Crystal & Symmetry & Method & Result & observed \\
\hline
Co3Cu2O8 & P-1 & r²SCAN+U & hydrostatic pressure coefficient of the energy gap 7.6 meV/GPa; calculated slope of Eg versus the natural logarithm of volume -1.54 eV; calculated dE_g^dir/d ln V -1.45 eV; logarithmic derivative of the magnetic moment with respect to volume 0.59; incompressibility K 204 GPa & - \\
MnGeS3O12 & R3c & r²SCAN+U & hydrostatic pressure coefficient of the energy gap 116 meV/GPa; calculated slope of Eg versus the natural logarithm of volume -6.26 eV; calculated dE_g^dir/d ln V -6.38 eV; logarithmic derivative of the magnetic moment with respect to volume 0.00; incompressibility K 54.1 GPa & - \\
xenotime-type scandium phosphate & - & r2SCAN meta-GGA & hydrostatic pressure coefficient of the energy gap 33.7 meV/GPa; calculated slope of Eg versus the natural logarithm of volume -5.57 eV; calculated dE_g^dir/d ln V -6.97 eV; incompressibility K 165 GPa & - \\
MgSiTeO6 & P-31c & r2SCAN meta-GGA & hydrostatic pressure coefficient of the energy gap 35.7 meV/GPa; calculated slope of Eg versus the natural logarithm of volume -4.86 eV; calculated dE_g^dir/d ln V -4.81 eV; incompressibility K 136 GPa & - \\
27R-SiC & R3m & r2SCAN meta-GGA & hydrostatic pressure coefficient of the energy gap 1.0 meV/GPa; calculated slope of Eg versus the natural logarithm of volume -0.22 eV; calculated dE_g^dir/d ln V -0.49 eV; incompressibility K 228 GPa & SiC (3C, F-43m): pressure slope of the gap -3.4 meV/GPa (reanalysed experimental data, absorption edge); SiC (β (3C), F-43m): bulk modulus 225 GPa (298 K, from elastic constants) \\
Ba3YIrO6 & R-3c & r2SCAN meta-GGA & hydrostatic pressure coefficient of the energy gap 20.1 meV/GPa; calculated slope of Eg versus the natural logarithm of volume -2.21 eV; calculated dE_g^dir/d ln V -2.27 eV; incompressibility K 110 GPa & - \\
CuB2S4O16 & P-1 & r2SCAN meta-GGA & hydrostatic pressure coefficient of the energy gap -101 meV/GPa; calculated slope of Eg versus the natural logarithm of volume 2.57 eV; calculated dE_g^dir/d ln V 2.58 eV; incompressibility K 25.4 GPa & - \\
Ba4OF6 & P63mc & r2SCAN meta-GGA & hydrostatic pressure coefficient of the energy gap 27.4 meV/GPa; calculated slope of Eg versus the natural logarithm of volume -1.16 eV; calculated dE_g^dir/d ln V -1.23 eV; incompressibility K 42.1 GPa & - \\